DFT results

GdPd2Si (Pnma, No. 62) | r2SCAN meta-GGA | volume dependence of the magnetic moment, ∂ln m/∂ln V: 0.01 | bulk modulus B: 131 GPa